Calculated properties

Within rSCAN, Sr4Te3O (space group Pm-3m) (remark: doubtful: it includes the strain energy of another functional's geometry) is found to have an energy of mixing from SrO and SrTe in the Fm-3m structure of 382.8 meV/atom.

Sr2TeO (space group P4/mmm) was studied in LDA (remark: doubtful: the cell and its end members may not have kept one structure), where its energy of mixing from SrO and SrTe in the Fm-3m structure equals 637.8 meV/atom.